DFT results

Q: What does r²SCAN give for Tl2ZnF4 (I4/mmm) (-1% biaxial strain in the (001) plane)?
A: The 50th-percentile optical transition energy is 7.764 eV, the total energy per atom referenced to zero strain is 1.232 meV/atom and the half-trace of the in-plane stress tensor (compression negative) is -0.951 GPa.

Q: What does PBEsol+SOC give for Cr₂MoAu₁₂ (I4/m, no. 87)?
A: The density of electronic states g(E) within roughly 0.4 eV on either side of the Fermi level is 0.619 states/eV per atom, the maximum local spin moment is 3.437 μ_B and the maximum on-site orbital magnetic moment (absolute value) is 0.070 μ_B.

Task: estimate the r2SCAN+rVV10 result for Nb₃VCr₂Co₂ (Pmm2, no. 25).
Answer: density of electronic states g(E) within roughly 0.4 eV on either side of the Fermi level 0.872 states/eV per atom and energy relative to the I4mm ordering -17.12 meV/atom

Q: What does GGA-PBEsol give for Mn₂Ru₂PtNi₃ (C2/m, no. 12)?
A: The formation energy per atom is -0.02 eV/atom.

Q: What does WC give for PtCuF₄ (C2/m, no. 12) (with the lattice vectors of PtAgF₄)?
A: The density of electronic states g(E) within roughly 0.2 eV on either side of the Fermi level is 1.174 states/eV per atom.

Task: estimate the PET-OMat-S (machine-learned potential) result for Al2TeSe2 (P1) (remark: without LO-TO splitting).
Answer: highest Γ-point phonon frequency 395 cm-1

Task: estimate the r²SCAN result for LaPtSnSi (Cmcm).
Answer: formation energy per atom -1.06 eV/atom

Q: What does HSE06+D3 give for CO2-III (Cmce) (+1.2% uniaxial strain along [100])?
A: The longest C–neighbour distance in the first coordination sphere is 1.162 Å.